Relaxed structures from a DFT study of Si on As's site next to a vacancy of As in GaAs (F-43m)

They can include metastable forms and reference structures, such as a clean host or a free molecule. Learned potentials proposed many of the starting structures, and made any amorphous part.

A periodic cell (As126Ga128Si, charge -2), relaxed in HSE06:
255
Lattice="-11.3671 11.3671 11.3671 11.3671 -11.3671 11.3671 11.3671 11.3671 -11.3671" pbc="T T T"
Ga 8.527 11.373 -8.529
As 12.79 7.113 -7.107
As 9.945 9.946 -7.106
Ga 11.372 5.684 -5.683
Ga 8.526 8.517 -5.685
Ga 11.362 11.367 -5.676
As 9.949 7.098 -4.255
As 7.099 9.945 -4.272
As 12.8 4.277 -4.248
As 12.782 9.949 -4.248
Ga 8.513 5.659 -2.857
Ga 5.669 8.518 -2.863
Ga 5.682 14.241 -2.86
Ga 11.381 2.841 -2.838
Ga 17.036 2.896 -2.787
Ga 14.208 5.704 -2.809
Ga 11.369 8.522 -2.819
Ga 8.517 11.368 -2.846
As 4.276 4.179 -1.506
As 4.247 15.712 -1.504
As 12.803 1.435 -1.403
As 18.449 1.439 -1.393
As 9.946 4.256 -1.427
As 7.082 7.085 -1.449
As 12.802 7.124 -1.379
As 4.261 9.949 -1.437
As 9.926 9.942 -1.418
As 7.092 12.802 -1.435
As 15.643 4.347 -1.338
Ga 5.669 5.629 -0.055
Ga 2.854 14.263 -0.055
Ga 11.374 0.001 0.003
Ga 17.038 0.009 0.023
Ga 2.844 2.82 -0.035
Ga 8.514 2.827 -0.025
Ga 14.211 2.877 0.021
Ga 0.014 5.679 0
Ga 11.359 5.686 0
Ga 2.848 8.516 -0.015
Ga 8.487 8.515 -0.022
Ga 0.033 11.378 -0.021
Ga 5.675 11.377 -0.014
Ga 11.356 11.355 0.016
Ga 8.517 14.207 0.001
As 12.79 -1.424 1.428
As 18.469 -1.423 1.426
As 4.258 1.401 1.4
As 9.95 1.431 1.415
As 15.625 1.441 1.44
As 1.436 4.244 1.406
As 7.082 4.234 1.402
As 12.804 4.308 1.439
As -1.388 7.102 1.427
As 4.267 7.073 1.39
As 9.878 7.075 1.392
As 1.44 9.946 1.411
As 7.083 9.947 1.411
As -1.359 12.817 1.391
As 4.256 12.818 1.39
As 9.923 12.784 1.424
As 1.44 15.657 1.4
As 1.416 21.313 1.405
As 12.732 9.927 1.459
Ga 5.684 -2.833 2.833
Ga 2.838 -0.007 2.834
Ga 8.527 0.003 2.835
Ga 14.205 0.008 2.848
Ga 0.006 2.838 2.84
Ga 5.671 2.818 2.833
Ga 11.371 2.869 2.839
Ga 2.851 5.666 2.834
Ga 8.488 5.662 2.832
Ga 14.225 5.785 2.845
Ga 5.672 8.511 2.828
Ga 11.294 8.484 2.8
Ga -2.773 11.407 2.802
Ga 2.852 11.38 2.828
Ga 8.506 11.363 2.846
Ga 0.033 14.229 2.83
Ga 5.675 14.223 2.832
Ga 2.852 17.074 2.829
Ga -0.004 19.892 2.832
Ga 17.044 2.877 2.86
Ga -2.827 5.709 2.854
Ga 0.023 8.531 2.851
As 12.751 7.156 4.245
As -4.206 12.77 4.239
As 7.099 -4.254 4.263
As 4.262 -1.419 4.264
As 9.945 -1.42 4.262
As 15.629 -1.423 4.26
As 1.423 1.413 4.265
As 7.102 1.415 4.264
As 12.783 1.436 4.263
As 18.474 1.435 4.258
As 4.262 4.243 4.265
As -1.405 4.267 4.266
As 9.933 4.273 4.261
As 15.629 4.316 4.262
As -4.217 7.133 4.289
As 1.443 7.093 4.263
As 7.082 7.093 4.264
As -1.397 9.946 4.263
As 4.262 9.945 4.263
As 9.922 9.947 4.261
As 1.44 12.798 4.262
As 7.083 12.797 4.262
As -1.406 15.624 4.259
As 4.261 15.646 4.26
As -4.258 18.456 4.263
Ga 5.669 -5.663 5.691
Ga 14.203 -2.851 5.675
Ga 2.836 -2.834 5.693
Ga 8.526 -2.841 5.692
Ga 5.684 -0.005 5.698
Ga 11.363 0.01 5.684
Ga 17.051 0.008 5.674
Ga 2.854 2.816 5.7
Ga 8.519 2.844 5.689
Ga -2.849 2.864 5.685
Ga 14.212 2.878 5.663
Ga 0.039 5.66 5.696
Ga 5.676 5.667 5.697
Ga 11.36 5.721 5.668
Ga -2.766 8.484 5.724
Ga 2.856 8.508 5.701
Ga 8.503 8.534 5.674
Ga 0.023 11.358 5.678
Ga 5.672 11.381 5.698
Ga 11.294 11.408 5.725
Ga -2.821 14.178 5.677
Ga 2.848 14.223 5.692
Ga 8.487 14.231 5.693
As 7.082 -7.077 7.123
As 9.949 -4.271 7.11
As 15.624 -4.278 7.089
As 4.257 -4.248 7.119
As 7.109 -1.422 7.119
As 12.79 -1.419 7.096
As -1.43 1.429 7.106
As 4.266 1.402 7.131
As 9.944 1.427 7.112
As 15.633 1.442 7.084
As 1.441 4.234 7.126
As 7.088 4.245 7.124
As -4.278 4.303 7.087
As 12.789 4.301 7.081
As -1.355 7.074 7.134
As 4.256 7.069 7.139
As 9.918 7.11 7.098
As -4.217 9.919 7.075
As 1.443 9.945 7.115
As 7.082 9.945 7.115
As 12.751 9.963 7.052
As -1.388 12.782 7.106
As 4.267 12.818 7.135
As 9.878 12.816 7.133
As -4.262 15.597 7.079
Ga 14.235 5.83 8.378
Ga -5.709 8.514 8.429
Ga -5.701 14.069 8.379
Ga 8.513 -5.668 8.549
Ga 14.208 -5.717 8.504
Ga 11.372 -2.842 8.524
Ga 14.219 0.012 8.501
Ga 0.008 2.821 8.549
Ga 11.376 2.87 8.509
Ga -2.834 5.681 8.527
Ga 8.514 5.684 8.525
Ga 0.039 8.512 8.549
Ga 5.676 8.512 8.541
Ga 11.36 8.54 8.487
Ga -2.827 11.354 8.499
Ga 2.851 11.374 8.542
Ga 8.488 11.377 8.546
Ga 5.673 -2.825 8.554
Ga 2.841 -0.019 8.569
Ga 8.519 0.01 8.552
Ga 5.679 2.823 8.576
Ga 2.863 5.618 8.591
As 12.8 -4.278 9.931
As 12.807 1.441 9.918
As 9.943 4.267 9.941
As -4.278 7.121 9.905
As 12.789 7.128 9.907
As -7.105 9.946 9.892
As -1.405 9.942 9.941
As 9.933 9.947 9.935
As -4.265 12.765 9.91
As 9.946 -7.099 9.952
As 7.105 -4.238 9.979
As 4.273 -1.423 9.988
As 9.961 -1.418 9.951
As 1.417 1.408 9.979
As 7.085 1.389 9.992
As 4.229 4.161 10.047
As -1.42 4.256 9.952
As 1.441 7.082 9.974
As 7.088 7.084 9.963
As 4.262 9.943 9.965
Ga -5.685 5.701 11.334
Ga 11.376 5.699 11.339
Ga -8.522 8.545 11.33
Ga -2.849 8.523 11.344
Ga -5.691 11.348 11.332
Ga 8.514 -8.501 11.381
Ga 8.546 -2.836 11.398
Ga 8.518 2.841 11.367
Ga 5.679 5.632 11.385
Ga 0.008 5.66 11.388
Ga 2.854 8.509 11.392
Ga 8.519 8.519 11.364
Ga 5.666 -5.538 11.507
Ga 2.857 -2.822 11.452
Ga 5.63 0.021 11.49
Ga 2.877 2.639 11.569
As 9.95 -9.941 12.777
As 7.102 -7.069 12.81
As 7.161 -1.398 12.805
As 1.417 4.229 12.8
As 7.085 4.216 12.819
As -4.276 4.276 12.773
As -7.101 7.124 12.766
As -1.43 7.102 12.779
As 4.266 7.077 12.806
As 9.944 7.096 12.781
As -4.261 9.95 12.774
As 4.347 -4.023 13.016
Si 4.202 1.185 13.023
Ga 5.63 2.718 14.187
Ga -0.011 2.825 14.22
Ga 2.841 5.64 14.227
Ga -2.85 5.687 14.207
Ga 8.519 5.657 14.198
Ga -0.005 8.517 14.209
Ga 5.684 8.511 14.213
Ga 2.822 -0.303 14.511
Ga 5.808 -2.396 14.638
As 1.365 1.382 15.648
As 4.273 4.22 15.631
As -1.441 4.259 15.633
As 1.415 7.089 15.627
Ga 2.752 -2.301 16.51
Ga 5.808 -0.429 16.605
Ga 2.857 2.756 17.031
Ga 5.673 5.654 17.033
Ga 5.658 -5.588 17.061
Ga 0.002 5.66 17.054
As 4.163 -4.019 18.228
As 4.347 1.193 18.231
As 1.435 4.22 18.452
Ga 2.858 -0.004 19.79
Ga -0.008 2.842 19.89
As 1.437 1.402 21.267
Ga 0.003 0.003 22.706

A periodic cell (As126Ga128Si, charge +2), relaxed in DD-r2SCAN (8.6% exact exchange):
255
Lattice="-11.3151 11.3151 11.3151 11.3151 -11.3151 11.3151 11.3151 11.3151 -11.3151" pbc="T T T"
Ga 11.319 8.486 -8.488
Ga 8.496 11.323 -8.482
As 7.085 7.078 -7.071
As 9.904 9.901 -7.074
As 7.075 12.733 -7.072
Ga 11.322 5.657 -5.656
Ga 8.497 8.494 -5.651
Ga 14.149 8.477 -5.668
Ga 5.696 5.677 -5.628
Ga 5.668 11.33 -5.645
As 12.725 9.886 -4.256
As 7.064 15.551 -4.255
As 7.083 4.236 -4.235
As 12.731 4.242 -4.243
As 18.377 4.249 -4.233
As 4.249 7.076 -4.235
As 9.903 7.069 -4.244
As 7.077 9.905 -4.24
As 4.243 12.735 -4.24
As 4.242 18.383 -4.243
Ga 5.655 2.834 -2.824
Ga 11.313 2.833 -2.833
Ga 16.965 2.821 -2.822
Ga 2.842 5.67 -2.804
Ga 8.494 5.662 -2.824
Ga 14.147 5.652 -2.833
Ga 5.668 8.495 -2.819
Ga 11.321 8.477 -2.832
Ga 2.834 11.325 -2.82
Ga 8.494 11.317 -2.829
Ga 5.652 14.149 -2.827
As 1.418 1.412 -1.407
As 7.068 1.42 -1.415
As 12.73 1.422 -1.419
As 18.387 1.414 -1.413
As 4.247 4.243 -1.407
As 9.901 4.242 -1.414
As 15.558 4.242 -1.415
As 1.416 7.074 -1.406
As 7.071 7.068 -1.413
As 12.731 7.063 -1.419
As 4.243 9.902 -1.413
As 9.895 9.888 -1.419
As 7.071 12.727 -1.418
As 4.235 15.558 -1.418
As 1.412 18.384 -1.414
Ga 0.001 -0.002 0.004
Ga 5.648 0.01 -0.006
Ga 11.303 0.027 -0.01
Ga 16.97 0.003 0.001
Ga 2.829 2.83 0.006
Ga 8.481 2.836 -0.001
Ga 14.143 2.832 0.001
Ga 19.799 2.825 0.005
Ga 0.004 5.655 0.006
Ga 5.66 5.658 0.008
Ga 11.317 5.654 0
Ga 2.832 8.489 0.008
Ga 8.487 8.474 0.002
Ga 14.159 8.464 -0.016
Ga 0.003 11.311 -0.001
Ga 5.652 11.316 0.003
Ga 11.335 11.255 -0.003
Ga 2.823 14.145 -0.001
Ga 8.438 14.16 0.008
Ga 5.633 16.985 -0.013
Ga 2.821 19.804 -0.004
As 1.415 -1.415 1.414
As 7.06 -1.401 1.421
As 12.731 -1.373 1.413
As 18.403 -1.4 1.407
As -1.411 1.416 1.414
As 4.242 1.416 1.417
As 9.896 1.424 1.415
As 15.563 1.422 1.413
As 1.417 4.243 1.417
As 7.07 4.243 1.417
As 12.729 4.243 1.415
As -1.411 7.069 1.414
As 4.242 7.069 1.416
As 9.896 7.061 1.415
As 15.562 7.063 1.413
As 1.414 9.9 1.414
As 7.06 9.886 1.407
As 12.73 9.859 1.414
As -1.409 12.727 1.412
As 4.236 12.727 1.411
As 9.873 12.693 1.37
As 1.412 15.558 1.411
As 7.035 15.558 1.412
As -1.409 18.39 1.413
As 4.235 18.389 1.412
Ga 11.328 -2.769 2.816
Ga 17.009 -2.785 2.849
Ga 2.829 -0.004 2.825
Ga 8.484 0.013 2.828
Ga 14.154 0.027 2.841
Ga 0.003 2.828 2.827
Ga 5.657 2.829 2.831
Ga 11.313 2.836 2.831
Ga 16.976 2.833 2.83
Ga 2.831 5.654 2.832
Ga 8.482 5.652 2.834
Ga 14.144 5.654 2.827
Ga 0.001 8.486 2.825
Ga 5.651 8.476 2.838
Ga 11.306 8.459 2.837
Ga -2.82 11.314 2.823
Ga 2.824 11.313 2.828
Ga 8.45 11.275 2.848
Ga 0.001 14.143 2.825
Ga 5.633 14.132 2.838
Ga -2.806 16.975 2.836
Ga 2.823 16.97 2.825
As 7.068 -4.241 4.244
As 4.244 -1.418 4.239
As 9.897 -1.407 4.246
As 1.417 1.412 4.238
As 7.071 1.415 4.245
As 12.728 1.424 4.247
As -1.418 4.243 4.232
As 4.246 4.242 4.245
As 9.897 4.242 4.247
As 15.558 4.242 4.242
As 1.415 7.075 4.237
As 7.068 7.065 4.247
As 12.729 7.061 4.247
As -1.413 9.901 4.24
As 4.241 9.904 4.238
As 9.897 9.886 4.246
As -4.24 12.727 4.24
As 1.415 12.731 4.239
As 7.062 12.724 4.246
As -1.404 15.558 4.247
As 4.235 15.558 4.244
As 1.414 18.384 4.24
As 12.696 -4.213 4.269
As 15.565 -1.396 4.251
Ga 0.006 -0.001 5.649
Ga 2.838 2.815 5.649
Ga -0.007 5.66 5.635
Ga -2.836 8.494 5.646
Ga 2.832 8.486 5.649
Ga -0.005 11.324 5.648
Ga 11.331 -5.668 5.71
Ga 8.487 -2.828 5.657
Ga 14.166 -2.787 5.694
Ga 5.659 -0.006 5.651
Ga 11.316 0.013 5.659
Ga -2.822 2.831 5.65
Ga 8.48 2.832 5.663
Ga 14.144 2.836 5.662
Ga 5.656 5.653 5.669
Ga 11.309 5.652 5.662
Ga 8.476 8.473 5.668
Ga 14.141 8.474 5.657
Ga 5.648 11.302 5.667
Ga 11.296 11.275 5.694
Ga -2.822 14.146 5.65
Ga 2.824 14.14 5.659
Ga 8.45 14.121 5.693
Ga 5.65 16.969 5.655
As 1.416 4.255 7.037
As 12.731 -7.072 7.109
As 4.244 -4.246 7.069
As 9.9 -4.241 7.075
As 7.076 -1.417 7.068
As 12.722 -1.401 7.084
As -1.411 1.412 7.068
As 4.257 1.411 7.067
As 9.898 1.415 7.072
As 7.063 4.232 7.081
As 12.726 4.243 7.073
As -1.415 7.078 7.059
As 4.231 7.077 7.065
As 9.897 7.065 7.075
As -4.247 9.905 7.066
As 1.422 9.916 7.056
As 7.067 9.894 7.077
As 12.737 9.886 7.084
As -7.069 12.727 7.073
As -1.415 12.733 7.068
As 4.242 12.729 7.072
As 9.898 12.724 7.082
Ga 2.848 -0.029 8.446
Ga 0.039 2.827 8.435
Ga -2.858 5.677 8.448
Ga -0.021 8.53 8.45
Ga 11.305 -8.498 8.51
Ga 8.489 -5.661 8.494
Ga 5.666 -2.837 8.478
Ga 11.32 -2.83 8.496
Ga 8.492 -0.006 8.485
Ga 11.313 2.829 8.486
Ga 5.62 2.851 8.523
Ga 2.863 5.602 8.469
Ga 8.474 5.653 8.488
Ga 14.136 5.658 8.483
Ga -5.667 8.495 8.476
Ga 5.657 8.467 8.487
Ga 11.305 8.476 8.493
Ga -8.489 11.316 8.491
Ga -2.841 11.33 8.476
Ga 2.827 11.318 8.488
Ga 8.476 11.302 8.496
As 1.457 7.113 9.846
As 9.899 -7.072 9.908
As 7.074 -4.246 9.899
As 4.249 -1.422 9.894
As 9.904 -1.418 9.9
As 1.392 1.377 9.887
As 7.077 1.411 9.886
As 12.726 1.416 9.901
As -1.432 4.204 9.867
As 9.899 4.242 9.897
Si 4.259 4.311 9.885
As -4.251 7.076 9.895
As 7.078 7.077 9.913
As -7.074 9.902 9.9
As -1.423 9.919 9.894
As 4.247 9.901 9.896
As 9.906 9.903 9.903
Ga 3.145 2.596 10.999
Ga -0.294 5.978 10.993
Ga 5.661 -5.663 11.312
Ga 8.496 -2.838 11.31
Ga 5.697 -0.029 11.296
Ga 8.494 2.815 11.305
Ga 5.675 5.602 11.28
Ga 11.311 5.654 11.312
Ga -2.866 8.528 11.293
Ga 2.816 8.533 11.328
Ga 8.495 8.486 11.312
As 7.072 -7.073 12.727
As 7.085 -1.429 12.733
As 7.106 4.255 12.727
As 4.297 7.113 12.687
As 4.256 1.377 12.751
As -1.44 7.103 12.763
Ga 8.484 -5.658 14.137
Ga 5.66 -2.838 14.138
Ga 2.832 -0.06 14.124
Ga 5.708 2.827 14.105
Ga -2.882 5.647 14.128
Ga -5.667 8.485 14.138
Ga -0.303 2.514 14.447
Ga 3.151 5.977 14.437
As 7.072 -4.246 15.555
As 4.247 -1.427 15.563
As 1.458 1.378 15.586
As 4.276 4.204 15.575
As -1.44 4.279 15.584
Ga 5.652 -5.653 16.965
Ga 5.658 0.002 16.965
Ga 2.82 2.845 17.02

A periodic cell (As126Ga128Si), relaxed in DD-r2SCAN (8.6% exact exchange):
255
Lattice="-11.3151 11.3151 11.3151 11.3151 -11.3151 11.3151 11.3151 11.3151 -11.3151" pbc="T T T"
Ga 11.32 8.491 -8.489
Ga 8.491 11.322 -8.484
As 7.089 7.076 -7.073
As 12.728 7.071 -7.073
As 9.905 9.905 -7.072
As 7.074 12.735 -7.07
Ga 11.323 5.656 -5.651
Ga 16.959 5.655 -5.652
Ga 8.496 8.493 -5.652
Ga 5.662 11.326 -5.651
Ga 5.685 5.673 -5.645
As 12.732 4.239 -4.238
As 4.246 7.071 -4.241
As 9.905 7.072 -4.24
As 15.551 7.071 -4.238
As 7.072 9.901 -4.244
As 12.724 9.895 -4.248
Ga 11.316 2.825 -2.825
Ga 2.828 5.653 -2.828
Ga 8.49 5.661 -2.824
Ga 14.141 5.657 -2.823
Ga 5.661 8.49 -2.824
Ga 11.315 8.488 -2.823
Ga 2.829 11.319 -2.826
Ga 8.481 11.318 -2.828
Ga 5.646 14.149 -2.833
As 4.244 4.242 -1.415
As 9.9 4.241 -1.412
As 15.564 4.241 -1.42
As 1.414 7.065 -1.415
As 7.07 7.071 -1.411
As 12.728 7.073 -1.409
As 4.236 9.895 -1.414
As 9.892 9.899 -1.414
As 7.042 12.717 -1.428
As 4.236 15.563 -1.416
Ga 0.003 0.006 -0.005
Ga 11.311 0 0.002
Ga 2.831 2.826 0.001
Ga 8.478 2.829 -0.001
Ga 14.145 2.828 -0.004
Ga 19.796 2.825 -0.003
Ga -0.001 5.65 0.001
Ga 5.656 5.658 0.004
Ga 11.312 5.659 0.005
Ga 2.827 8.48 0.003
Ga 8.482 8.489 0.004
Ga 0.004 11.308 0.001
Ga 5.646 11.31 0.003
Ga 11.292 11.308 0.015
Ga 2.826 14.145 -0.002
Ga 8.461 14.117 -0.027
Ga 5.655 16.966 0.006
As 1.415 -1.409 1.41
As 12.729 -1.414 1.414
As 18.399 -1.406 1.406
As -1.412 1.419 1.412
As 4.248 1.411 1.415
As 9.895 1.415 1.412
As 15.56 1.414 1.412
As 1.42 4.244 1.417
As 7.069 4.243 1.417
As 12.732 4.244 1.414
As -1.412 7.068 1.416
As 4.249 7.077 1.419
As 9.895 7.073 1.418
As 1.415 9.896 1.418
As 7.084 9.92 1.416
As -1.407 12.724 1.416
As 4.236 12.73 1.415
As 1.41 15.558 1.412
As -1.406 18.394 1.41
As 4.235 18.387 1.408
Ga 5.642 -2.823 2.824
Ga 16.998 -2.802 2.846
Ga 2.823 0.006 2.83
Ga 8.48 0 2.827
Ga 14.141 0.005 2.824
Ga -0.001 2.834 2.832
Ga 5.653 2.831 2.835
Ga 11.309 2.832 2.825
Ga 16.972 2.83 2.829
Ga 2.833 5.66 2.837
Ga 8.479 5.661 2.835
Ga 14.146 5.66 2.832
Ga 0.004 8.48 2.834
Ga 5.666 8.497 2.834
Ga 11.315 8.489 2.826
Ga -2.818 11.31 2.834
Ga 2.828 11.314 2.833
Ga 8.511 11.353 2.821
Ga 0.007 14.133 2.837
Ga 5.656 14.151 2.82
Ga -2.803 16.972 2.833
Ga 2.826 16.971 2.826
As 4.236 -1.411 4.24
As 9.894 -1.416 4.243
As 15.562 -1.401 4.246
As 1.414 1.422 4.246
As 7.071 1.414 4.244
As 12.726 1.417 4.238
As -1.42 4.247 4.243
As 9.898 4.244 4.243
As 15.564 4.245 4.248
As -4.244 7.076 4.249
As 12.729 7.075 4.242
As 4.24 9.903 4.247
As 9.907 9.921 4.228
As -4.242 12.728 4.241
As 7.071 12.737 4.234
As 4.236 15.554 4.243
As 7.039 -4.23 4.255
As 12.692 -4.216 4.266
As 4.244 4.245 4.253
As 1.415 7.071 4.251
As 7.068 7.076 4.252
As -1.41 9.891 4.254
As 1.41 12.709 4.263
As -1.401 15.555 4.251
Ga 2.829 -2.831 5.654
Ga 8.475 -2.828 5.657
Ga 14.16 -2.804 5.678
Ga 0 0.008 5.658
Ga 5.653 0 5.656
Ga 11.31 0.004 5.651
Ga -2.827 2.833 5.664
Ga 2.826 2.832 5.672
Ga 8.479 2.834 5.662
Ga 14.139 2.833 5.653
Ga 0.001 5.649 5.663
Ga -5.649 5.659 5.669
Ga 5.649 5.663 5.683
Ga 11.312 5.662 5.654
Ga -2.823 8.479 5.673
Ga 2.832 8.484 5.67
Ga 8.49 8.5 5.651
Ga 0.005 11.28 5.693
Ga 5.661 11.316 5.654
Ga -2.82 14.136 5.656
Ga 2.827 14.136 5.661
As 9.896 -4.243 7.067
As 7.071 -1.412 7.073
As 12.722 -1.409 7.076
As -1.415 1.416 7.078
As 4.256 1.416 7.071
As 9.9 1.415 7.069
As 15.55 1.419 7.069
As -4.23 4.245 7.092
As 7.063 4.234 7.083
As 12.727 4.247 7.068
As 1.414 4.253 7.078
As -1.407 7.06 7.092
As 4.215 7.068 7.091
As 9.899 7.08 7.064
As 1.405 9.845 7.127
As -4.245 9.901 7.072
As 7.069 9.901 7.071
As -1.413 12.72 7.079
As 4.241 12.72 7.074
As -4.235 15.551 7.074
Ga 11.316 8.521 8.449
Ga 8.484 -5.662 8.481
Ga 5.66 -2.831 8.484
Ga 11.315 -2.838 8.486
Ga 2.842 -0.012 8.463
Ga 8.492 -0.004 8.487
Ga -0.001 2.841 8.485
Ga 11.314 2.831 8.482
Ga 5.616 2.854 8.534
Ga 2.831 5.629 8.544
Ga -2.802 5.653 8.522
Ga 8.478 5.664 8.482
Ga 14.14 5.664 8.483
Ga -5.656 8.484 8.488
Ga 5.653 8.473 8.484
Ga -2.828 11.305 8.492
Ga 2.827 11.298 8.491
Ga 8.491 11.32 8.469
Ga -5.668 14.141 8.478
Ga 5.665 14.141 8.474
Ga 0.006 8.397 8.585
As 12.733 -9.896 9.895
As 9.898 -7.075 9.898
As 7.073 -4.246 9.898
As 4.247 -1.416 9.9
As 9.906 -1.421 9.899
As 1.389 1.382 9.893
As 7.083 1.413 9.888
As 12.726 1.415 9.9
As 9.901 4.247 9.894
Si 4.257 4.301 9.89
As -4.243 7.065 9.907
As 7.077 7.078 9.911
As 12.723 7.093 9.879
As -7.075 9.904 9.892
As -1.414 9.887 9.913
As 4.23 9.876 9.907
As 9.908 9.915 9.889
As -4.248 12.727 9.895
As 1.415 12.725 9.902
As 7.071 12.723 9.893
As -1.391 4.222 9.951
As 1.364 6.911 10.05
Ga 3.074 2.656 11.057
Ga 5.657 -5.658 11.313
Ga 2.83 -2.826 11.317
Ga 8.493 -2.836 11.312
Ga 5.689 -0.013 11.301
Ga 8.497 2.819 11.309
Ga 5.665 5.602 11.282
Ga 11.316 5.665 11.302
Ga -8.491 8.49 11.307
Ga -2.81 8.456 11.319
Ga 2.785 8.456 11.303
Ga 8.497 8.491 11.301
Ga -5.654 11.306 11.314
Ga 5.648 11.305 11.308
Ga 0.065 5.334 11.639
As 7.07 -7.072 12.728
As 4.245 -4.242 12.73
As 1.413 -1.413 12.728
As 7.082 -1.423 12.735
As 4.252 1.389 12.745
As -1.39 1.471 12.713
As -4.239 4.244 12.728
As 7.109 4.256 12.727
As -1.4 7.021 12.744
As 4.29 7.097 12.696
As -4.234 9.884 12.728
Ga 0.075 3.198 13.77
Ga 8.481 -5.656 14.144
Ga 5.651 -2.823 14.147
Ga 5.698 2.831 14.105
Ga -0.026 8.497 14.118
Ga 2.794 0.022 14.156
Ga -2.859 5.685 14.171
Ga 3.062 5.905 14.366
As 1.36 1.585 15.379
As -1.393 4.255 15.496
As 4.229 -1.399 15.553
As 4.27 4.212 15.564
Ga 0.01 0.096 16.873
Ga -2.806 2.835 16.933
Ga 2.785 2.815 16.94
Ga 2.826 -2.818 16.97
Ga 5.653 0 16.969
Ga -0.027 5.633 16.974
As 1.404 -1.358 18.328
As 4.24 -4.237 18.385
As -1.408 1.429 18.364
As 4.228 1.424 18.363
As -4.231 4.241 18.365
As 1.414 4.245 18.381
Ga 2.825 0.005 19.785
Ga -0.001 2.83 19.796
